Calculations on the reaction Ti(CH3CH(CH3)O)4(g) + Al(CH3CH(CH2)CH3)3(g) → TiAl(s) + 47/16 CH3C(CH2)CH3(g) + 15/4 CH3CH(CH3)OH(g) + 1/4 CH3CHCH2(g) + 1/4 CO(g) with optB88-vdW//rev-vdW-DF2 (remark: this method missed its lab check, putting depositions too far uphill) yield an electronic energy of reaction of 6.70 eV, a ΔG_rxn (200 °C, each gas at 1 bar) of 2.55 eV, a ΔG_rxn (300 °C, each gas at 1 bar) of 1.75 eV and a ΔG_rxn (400 °C, each gas at 1 bar) of 0.95 eV.

With PBEsol on r²SCAN geometries, we obtain for Rh migration by the vacancy mechanism in NiAl in Pm-3m (on Al's site, paired with a vacancy of Al) (remark: not checked against measurements; a lower, disordered structure isn't counted) a binding energy of the solute–vacancy pair (positive values mean binding) of 0.31 eV.

With transition-state theory on RPBE//r²SCAN+rVV10, we obtain for the etch step (*O)2SiF2 + HF(g) → (*O)SiF3 + *OH (HF breaking the Si-O back bond; once the site has reacted with 1 HF) on amorphous SiO2 slab with an areal density of 4.1 OH per nm² (bonded neighbors of one Si in the initial state: F (1.57 Å), F (1.58 Å), O (1.59 Å), O (1.61 Å), lateral cell area 1.45 nm²) (remark: r2SCAN+rVV10 missed its lab check on barriers; one patch of a glass that a learned potential made; one site of one small amorphous model; the surface is metastable, as it has a lower form) a log10 of the rate per vacant site in s⁻¹ for barrier crossing from the gas phase, 1 Torr and 25 °C of -16.2, a log10 of the rate per vacant site in s⁻¹ for barrier crossing from the gas phase, 1 Torr and 250 °C of -8.2, a log10 of the rate per vacant site in s⁻¹ for barrier crossing from the gas phase, 1 Torr and 600 °C of -3.8, a log10 of the rate constant (s⁻¹) from the adsorbed state at 25 °C of -10.1 and a log10 of the rate constant (s⁻¹) from the adsorbed state at 250 °C of -0.4.

Calculations on a vacancy on the O sublattice adjacent to N on the O site in sinoite (Si2N2O) (charge state -1, Cs symmetry) with RPBE at r²SCAN's lattice (remark: the structure may be metastable in r2SCAN) yield an interatomic distance d_N–Si from the defect N, averaged over 2 adjacent Si atoms of 1.637 Å.

Calculations on a vacancy on the Ni sublattice adjacent to a substitutional Ge impurity at the Ni site in MnP-type NiSi in Pnma (at the global minimum of its migration energy profile) with DFT (PBEsol) (remark: a rival form or path lies close; not checked against measurements) yield a relaxation volume ΔV_rel of 2.4 Å³.

Calculations on trimethylindium adsorbed on amorphous HfO2 with 6.7 OH per 100 Å² of surface (1.19 nm² surface unit cell, gas-phase pressure of 10 Pa) with transition-state theory on rev-vdW-DF2//r²SCAN+rVV10 (remark: not checked against measurements; one patch of a glass that a learned potential made) yield a common logarithm of the fraction of sites occupied by the intact molecule at equilibrium at 250 °C, disregarding reactions of -5.8.

Calculations on SiPh(OMe)3 adsorbed on bare RuO2(110) (coverage 0.85 per nm², intact) with rev-vdW-DF2 (remark: the same calculation in r2SCAN+rVV10 missed its lab check; at best metastable, as a reacted form is lower in r2SCAN+rVV10) yield an adsorption energy, negative when adsorption is favourable of -2.33 eV.

Calculations on aluminum- and gadolinium-doped Pca2_1 ZrO2 with the two dopants on 6.25% and 6.25% of the cation sites respectively and 3.12% of the O sites vacant for charge compensation (zero stress, single Zr28Al2Gd2O62 SQS, single domain, axis 1 ∥ long axis, axis 3 ∥ P (fluorite reference)) with r²SCAN+rVV10 (remark: not checked against measurements; a more distorted form of the stress-free polar phase is lower) yield a piezoelectric charge coefficient (d33) of -4.7 pm/V, a piezoelectric charge coefficient (d31) of -3.5 pm/V, a piezoelectric charge coefficient (d32) of -1.9 pm/V, a piezoelectric charge coefficient (d15) of -4.0 pm/V, a piezoelectric charge coefficient (d24) of 11.0 pm/V and a film piezoelectric modulus d33,f under substrate clamping, along c of -6.27 pm/V.

With hybrid DFT (HSE06), we obtain for a Ga vacancy with added 2 H near the interface of amorphous SiO2 on amorphous InGaZnO4 (model 2) (2.4 Å into the a-InGaZnO4 from interface 1) (remark: one site in one model; includes a wider rearrangement of the stack; the defect moves or rebonds away from this site; not checked against measurements) a passivation reaction energy referenced to H2 molecules, with the Fermi level at mid-gap of amorphous InGaZnO4 (negative = exothermic) of -3.49 eV.

With transition-state theory on optB88-vdW//r²SCAN+rVV10, we obtain for the reaction MoCl5 → MoCl4* + Cl* at a full inhibitor layer of aniline (bound by aniline → C6H6N* + ½ H2; 1.9 per nm²), less one molecule per cell, on bare Ru(0001) surface (1.57 nm² surface unit cell, gas-phase pressure of 10 Pa) (remark: not checked against measurements; an unconfirmed saddle; its electronic state is in doubt; other bonds change too; with estimated vibrations) a log10 of the reverse rate constant in s⁻¹ at 400 °C of 8.1.

With RPBE + harmonic transition-state theory on rescaled r²SCAN geometries and vibrations, we obtain for C migration by the interstitial mechanism in Ni3Si in Pm-3m (under 1 bar each of CH4 and H2, as if the solution stayed dilute and no compound formed) (remark: not checked against measurements) a base-10 logarithm of the permeability in atoms per meter per second at 100 °C of -30.7, a base-10 logarithm of the permeability in atoms per meter per second at 400 °C of -4.4 and a base-10 logarithm of the permeability in atoms per meter per second at 800 °C of 8.1.

Calculations on the reaction In(CH3)3(g) → In(CH3)2* + CH3* (dissociative adsorption; In(CH3)2 goes to the As atom and CH3 to the Ga atom) at two bonded surface atoms (bare Ga and bare As) on clean GaAs(111)A-2×2 (1.66 nm² cell) with r²SCAN+rVV10 yield a ZPE correction to the adsorption energy of the unreacted adsorbed state of 0.02 eV and a change in zero-point energy from the separated reactants to the product of 0.07 eV.

With PBE0-D3(BJ)/SMD//B3LYP-D4, we obtain for SiH(OH)(CH3)(SiH3) + HF → SiF(OH)(CH3)(SiH3) + H2 (in water) (1 mol dm⁻³ in pure water, undissociated forms, no explicit solvent) (remark: checked against only a few measurements; the continuum hydrates HF too weakly) a Δ_rG(25 °C) of -111.9 kJ/mol.

With DFT (r2SCAN), we obtain for Pd2Be in I4/mmm (r2SCAN structure) a resistivity–mean free path product for transport along a, constant-λ approximation of 8.67 ×10⁻¹⁶ Ω m², a resistivity–mean free path product for transport along c, constant-λ approximation of 10.0 ×10⁻¹⁶ Ω m² and a ρλ product (constant mean free path, from the direction-averaged conductivity) of 9.08 ×10⁻¹⁶ Ω m².

With r²SCAN+rVV10//rev-vdW-DF2, we obtain for the CuAl2(001) surface reaction Al(CH3)2Cl* → Al(CH3)2* + Cl* (θ phase, Al-terminated slab, 10.9 at./nm² of preadsorbed N) (in-plane cell area 1.46 nm²) (remark: the same calculation in rev-vdW-DF2 missed its lab check on clean surfaces' barriers; the surface itself rearranges; may include a further rebuilding of the surface; any barrier to entering the layer is left out) a TS energy vs. gas-phase reactant of -1.48 eV.

With scalar-relativistic MP2, we obtain for the isolated neutral As–Xe diatomic system (lowest potential curve found, separated-atom asymptote set to zero) (remark: not checked against measurements) an interaction energy ΔE_int at 2.4 Å of 2.146 eV, an interaction energy ΔE_int at 2.6 Å of 1.603 eV, an interaction energy ΔE_int at 2.8 Å of 0.892 eV, an interaction energy ΔE_int at 3 Å of 0.478 eV, an interaction energy ΔE_int at 3.25 Å of 0.202 eV and an interaction energy ΔE_int at 3.5 Å of 0.071 eV.

Calculations on pseudomorphic Ta on bare ZrN(100) (1 monolayer) with r²SCAN+rVV10 yield a work function Φ of 4.30 eV, a nearest-neighbour distance between first-layer atoms and substrate N atoms of 2.06 Å, a QTAIM (Bader) charge per atom of the first layer of 0.13 e, an unsigned Hirshfeld spin moment per atom in the outermost layer of 0.47 μ_B and a d-band center of the top layer relative to the Fermi level of 0.78 eV.

Calculations on wurtzite AlN co-doped with Li (16.7% of cation sites) and Ta (16.7% of cation sites) (zero pressure, one Al32Li8Ta8N48 SQS) with hybrid DFT (HSE06) yield a longitudinal sound velocity v_33^D of 6.85 km s⁻¹.

Calculations on an In atom (bonded to 5 O; to 6 O without the defect; 2.62 Å from the defect) at interstitial H (charge +1; as a hydroxyl; nearest metals Ga at 2.5 Å, In at 2.6 Å, In at 2.7 Å, In at 2.9 Å and Ga at 2.9 Å) in amorphous InGaZnO4 with LAK on r²SCAN geometries (remark: such values missed their lab check, which had only other elements; a learned potential made the glass; includes a lasting rearrangement of the glass) yield a ¹¹⁵In NQCC (C_Q) of 338 MHz.

With r²SCAN+rVV10, we obtain for interstitial B in 2H-WS2 in P63/mmc (remark: this charge state isn't settled) a B–S nearest-neighbour bond length for charge -2 of 1.72 Å.

Calculations on the reaction GeH3* + H* → GeH2* + H2(g) (elimination from an adsorbed fragment; the group's H leaves with the other site's H) at two bonded surface atoms (Si-GeH3 and Si-H) on otherwise hydrogen-terminated Si(110) surface (A = 1.25 nm² per surface cell) with HSE06-D3(BJ)//r²SCAN+rVV10 with a ωB97M-V cluster correction (remark: not checked against measurements; the path's product lies well above the lowest) yield an energy change of reaction, final state = separated products of 2.53 eV, a ΔE_rxn (adsorbed products, before desorption) of 2.46 eV and an energy cost of desorbing the gaseous product from the surface of 0.07 eV.

Calculations on a Ga atom (bonded to 4 O; 2.29 Å from the defect) at interstitial H (charge +1; as a hydroxyl; nearest metals Ga at 2.3 Å, In at 2.5 Å, Ga at 2.7 Å, Ga at 2.8 Å and In at 3.1 Å) in a-In-Ga-O (cation ratio In:Ga = 1:2) with HSE06 on r²SCAN geometries (remark: such values missed their lab check; a learned potential made the glass) yield a C_Q(⁷¹Ga) of -9.5 MHz.

With DFT (r2SCAN), we obtain for an O atom (bonded to 2 In and 2 Ga; 3.91 Å from the defect) at interstitial H (charge -1; as H on metal; nearest metals Ga at 1.6 Å, Ga at 2.0 Å, Ga at 2.4 Å, In at 3.1 Å and Ga at 3.2 Å) in a-In-Ga-O (cation ratio In:Ga = 1:5) (remark: not checked against measurements; a learned potential made the glass; usually not the lowest form at this charge; without the cell's charged background, about 0.2 eV higher per unit of positive charge; with the core hole its sign may differ) an initial-state chemical shift of the O 1s binding energy from its mean in the defect-free film of 0.03 eV and an initial-state contribution to the O 1s binding energy shift, referenced to the same atom with no defect present of 0.00 eV.

Calculations on dicarbonyl(methylcyclopentadienyl)(nitrosyl)molybdenum adsorbed on a full inhibitor layer of acetic acid (bound by AcOH → C2H3O2* + ½ H2; 7.4 per nm²) on bare W(110) surface (A = 1.48 nm² per cell) with transition-state theory on optB88-vdW//r²SCAN+rVV10 (remark: not checked against measurements; with estimated vibrations) yield a log10(k_des/s⁻¹) for molecular desorption at 150 °C of 11.5 and a log10(k_des/s⁻¹) for molecular desorption at 250 °C of 12.7.

With LDA on r²SCAN geometries, we obtain for slip by 1/2[1-10] on (111) in BAs in F-43m (in the shuffle set, with 10×10²⁰ free electrons per cm³) (remark: not checked against measurements) an unstable stacking-fault energy, also relaxed sideways of 2400 mJ/m².

With ωB97M-V//ωB97X-D3(BJ), we obtain for the initial complex formed between AlF3 and SiCl2 in the gas phase en route to the insertion product Al(SiCl2F)F2 (2S+1 = 1) (remark: not checked against measurements) a H − H(separated reactants) at 298 K of -119.8 kJ/mol.

Calculations on a vacancy on the O sublattice adjacent to a substitutional N impurity at the O site in HfZrO4 in Pc (polar orthorhombic phase, Hf and Zr in alternate (001) planes, charge 0, spin 1/2, on the O site with 1 Hf and 2 Zr at a mean 2.11 Å and the O site with 2 Hf and 2 Zr at a mean 2.19 Å, about C1 symmetry, nucleus: Hf with 6 O at 2.06 to 2.27 Å and 1 N at 2.15 Å, 6.1 Å from the atom with the most spin) with DD-PBE0 on HSE06 geometries (remark: the isotropic part lacks core polarization) yield an isotropic hyperfine coupling constant of ¹⁷⁷Hf of 25.7 MHz and a ¹⁷⁷Hf dipolar HFC A_dip (A∥ = A_iso + 2A_dip) of 0.91 MHz.

Calculations on interstitial H in β-Ga2O3 (charge +1, Cs symmetry, local vibrational mode: the 2nd highest of 3, a bend or wag of H across its bond to O) with DFT (r2SCAN) yield a harmonic vibrational frequency of 1395 cm^-1, a harmonic vibrational frequency of the deuterated defect (H → D) of 1008 cm^-1 and a ¹⁸O-labelled mode wavenumber in the harmonic approximation (label replacing one ¹⁶O at 1.06 Å from the H of the defect) of 1393 cm^-1.

Calculations on AlCl3 adsorbate on dimerized Si0.5Ge0.5(100), 2×1 reconstruction, every dimer atom carrying exactly one H (adsorbed without dissociation, 0.82/nm²) with HSE06-D3//r²SCAN+rVV10 (remark: not checked against measurements; one random arrangement of the alloy; counts from the monomer, though the vapour can be largely dimers) yield an adsorption energy, negative when adsorption is favourable of -0.99 eV.

Calculations on an isolated pair of neutral Xe and Ta atoms (lowest electronic state found) with scalar-relativistic r²SCAN yield an energy of the highest occupied orbital at an internuclear distance of 0.9 Å of -3.35 eV, an energy of the highest occupied orbital at an internuclear distance of 1 Å of -3.48 eV, an energy of the highest occupied orbital at an internuclear distance of 1.1 Å of -3.46 eV, an energy of the highest occupied orbital at an internuclear distance of 1.2 Å of -3.52 eV, an energy of the highest occupied orbital at an internuclear distance of 1.3 Å of -3.65 eV and an energy of the highest occupied orbital at an internuclear distance of 1.4 Å of -3.55 eV.

Calculations on HfCl4 adsorbed on a full inhibitor layer of acetylacetone (enol) (bound by Hacac + OH* → C5H7O2* + H2O; 2.0 per nm²), less one molecule per cell, on amorphous TiO2 with 4.1 OH per 100 Å² of surface (1.46 nm² surface unit cell, gas-phase pressure of 10 Pa) with transition-state theory on rev-vdW-DF2//r²SCAN+rVV10 (remark: not checked against measurements; a better pose may have been missed; one patch of a glass that a learned potential made; with estimated vibrations) yield a common logarithm of the fraction of sites occupied by the intact molecule at equilibrium at 250 °C, disregarding reactions of -1.0.

With DD-r²SCAN, we obtain for a substitutional O impurity at the C site in 4H-SiC (minimum-energy configuration at every charge state) (remark: not checked against measurements) a relaxation volume in charge state +2 with the Fermi level at the valence band maximum of -1.6 Å³, a V_rel (q = +2, E_F = CBM) of -0.6 Å³, a dE_f/dε_∥ ((001) biaxial strain, tension positive, charge state +2, E_F = E_VBM) of -32 meV/% and a dE_f/dε (uniaxial stress ∥ [100], tensile ε > 0, q = +2, E_F = E_VBM) of -13 meV/%.